r²SCAN+rVV10 on rescaled r²SCAN geometries gives a Bᵢ center in titanium silicide Ti₅Si₃ (P6₃/mcm) (p(B₂H₆) = p(H₂) = 1 bar, assuming no compound formation) (remark: not checked against measurements; beyond the dilute limit, so only a formal value) a base-10 logarithm of the solid solubility of boron at 100 °C in atoms per matrix atom of 21.6, a base-10 logarithm of the solid solubility of boron at 400 °C in atoms per matrix atom of 13.9 and a base-10 logarithm of the solid solubility of boron at 800 °C in atoms per matrix atom of 10.5.
r²SCAN+rVV10 on rescaled r²SCAN geometries predicts that a Bᵢ center in iridium oxide IrO₂ (P4₂/mnm) (p(B₂H₆) = p(H₂) = 1 bar, assuming no compound formation) (remark: not checked against measurements; beyond the dilute limit, so only a formal value) has a base-10 logarithm of the solid solubility of boron at 100 °C in atoms per matrix atom of 13.7, a base-10 logarithm of the solid solubility of boron at 400 °C in atoms per matrix atom of 9.7 and a base-10 logarithm of the solid solubility of boron at 800 °C in atoms per matrix atom of 7.9.